{"compound": "amorphous SiO2 with 4.1 OH per nm²", "system": "reaction O-[C3H9Si]* + Hf(NO3)4 → O-Hf(NO3)3* + [C3H9Si]NO3 at a full inhibitor layer of (dimethylamino)trimethylsilane (bound by SiMe3(NMe2) + H* → SiC3H9* + C2H7N; 2.8 per nm²), 1.45 nm² cell, gas at 10 Pa", "method": "transition-state theory on rev-vdW-DF2//r²SCAN+rVV10", "remark": "not checked against measurements; one patch of a glass that a learned potential made; the slab has a lower form; with estimated vibrations", "log10 of the net turnover frequency in s⁻¹ at 150 °C, neglecting competing reactions": -21.7, "log10 of the net turnover frequency in s⁻¹ at 250 °C, neglecting competing reactions": -18.0, "log10 of the net turnover frequency in s⁻¹ at 350 °C, neglecting competing reactions": -15.5}
{"compound": "beta-Si₃N₄ (0001) with 6.0 OH and 6.0 NH groups per nm²", "system": "reaction C3H9Si* + H2O → C3H10OSi + H* at a full inhibitor layer of (dimethylamino)trimethylsilane (bound by SiMe3(NMe2) + H* → SiC3H9* + C2H7N; 2.0 per nm²), 1.50 nm² periodic slab, gas held at 10 Pa", "method": "transition-state theory on HSE06-D3(BJ)//r²SCAN+rVV10", "remark": "r2SCAN+rVV10 missed its lab check on layers' densities and losses; the slab has a lower form", "log10 of the net turnover frequency in s⁻¹ at 150 °C, neglecting competing reactions": -14.6, "log10 of the net turnover frequency in s⁻¹ at 250 °C, neglecting competing reactions": -11.7, "log10 of the net turnover frequency in s⁻¹ at 350 °C, neglecting competing reactions": -9.8, "log10 of the net turnover frequency in s⁻¹ at 450 °C, neglecting competing reactions": -8.4}